Calculated properties

According to r²SCAN-D4/SMD//B3LYP-D4, the aqueous cleavage of the Sn-O bond of Sn(OH)3-OSn(OH)3 (a cluster model of SnO2) by NH2OH (by its O) (3 further explicit waters, etchant at 1 mol/L, a path on which the metal first binds the new group) (remark: this method missed its lab check; the change with temperature is unreliable; the metal has fewer neighbors than in many solids, so may react far more easily than its film; the metal may hold too few waters; ωB97M-V's barriers on metals are below measured ones; forms with a further bridge, which can be much lower, were left out) has a log10 k (Eyring, per bond, k in s⁻¹, 80 °C, 1 M etchant) of 5.4.